{"compound": "Rb2SrBeH6", "space_group": "Fm-3m, No. 225", "method": "r²SCAN", "density [g/cm³]": 3.14, "energy above competing phases [meV/atom]": 248, "cohesive energy [eV/atom]": 2.32}
{"compound": "Mn2TaO6", "space_group": "P42nm", "method": "r²SCAN", "bulk modulus [GPa]": 214}
{"compound": "Ni2HfO5", "space_group": "P2_1/c, No. 14", "method": "r2SCAN+U", "remark": "the magnetic order is undecided", "net moment [μB per atom]": 0.1}
{"compound": "PtWSe4", "space_group": "P312, No. 149", "method": "r2SCAN+rVV10", "density [g/cm³]": 9.04, "energy above competing phases [meV/atom]": 10, "cohesive energy [eV/atom]": 4.74, "states at Fermi level [per eV per atom]": 0.04}
{"compound": "Sn4C", "space_group": "P-3m1, No. 164", "method": "r²SCAN", "volume [Å³ per atom]": 32}
{"compound": "Nd2PdPb", "space_group": "Amm2", "method": "r²SCAN", "remark": "4f moments left out; the magnetic order is undecided", "largest atomic moment [μB]": 0.13, "magnetisation [T]": 0.03, "size of the spin polarisation at Fermi level [%]": 10}
{"compound": "Y4FeAs4O", "space_group": "R-3m, No. 166", "method": "r2SCAN+rVV10", "volume [Å³ per atom]": 20}
{"compound": "Ti2TaVN6", "space_group": "P4mm, No. 99", "method": "r²SCAN", "energy of formation [eV per atom]": -1.1}
{"compound": "ZrNbO3N", "space_group": "P2_1, No. 4", "method": "HSE06", "computed band gap [eV]": 3.7}
{"compound": "CaY2Te4", "space_group": "P2/m, No. 10", "method": "r2SCAN+rVV10", "shear modulus [GPa]": 24, "Young's modulus [GPa]": 60}
{"compound": "ScTiPt2", "space_group": "Cm", "method": "r²SCAN", "volume [Å³ per atom]": 17}
{"compound": "Zr2AgB3", "space_group": "P-3m1, No. 164", "method": "r²SCAN", "volume [Å³ per atom]": 13}
{"compound": "LiBaInP2", "space_group": "I-4m2", "method": "HSEsol", "computed least direct gap [eV]": 1.10, "computed band gap with spin-orbit coupling [eV]": 1.06, "density [g/cm³]": 4.74, "energy above competing phases [meV/atom]": -34}
{"compound": "Ti4Mn3Al", "space_group": "P4/mmm, No. 123", "method": "r²SCAN", "energy of formation [eV per atom]": -0.2}
{"compound": "KBaNbMoO6", "space_group": "Fddd", "system": "j: 0.2, double counting: following, bands: pbesol, kelvin: 600", "method": "PBEsol+DMFT at 600 K with J = 0.2 eV", "magnetic ions' share of the states at the poorer edge of the gap by DMFT, taken as 0 if there is no gap or a wide band sets it [%]": 0.00}
{"compound": "Ti2NbB6", "space_group": "P6/mmm, No. 191", "method": "r²SCAN", "bulk modulus [GPa]": 272}
{"compound": "CsNi3S4", "space_group": "P6/mmm, No. 191", "method": "r²SCAN", "volume [Å³ per atom]": 23}
{"compound": "MgRu2O6", "space_group": "P4_2/mnm, No. 136", "method": "HSE06", "net moment [μB per atom]": 0.0}
{"compound": "ZnGeSb2", "space_group": "P-4m2, No. 115", "method": "r²SCAN", "shear modulus [GPa]": 30, "Young's modulus [GPa]": 75}
{"compound": "Nb2Mn4Ga3C3", "space_group": "C2/m", "method": "r²SCAN", "volume [Å³ per atom]": 12}
{"compound": "SrSnN2", "space_group": "R-3m, No. 166", "method": "r2SCAN+rVV10", "bulk modulus [GPa]": 146}
{"compound": "Cu2VS2", "space_group": "C2/m, No. 12", "method": "r2SCAN+rVV10", "energy of formation [eV per atom]": -0.7}
{"compound": "NiTcO3", "space_group": "R-3, No. 148", "method": "r2SCAN+U", "bulk modulus [GPa]": 190}
{"compound": "VOF", "space_group": "Fdd2, No. 43", "method": "r2SCAN+U", "energy of formation [eV per atom]": -2.8}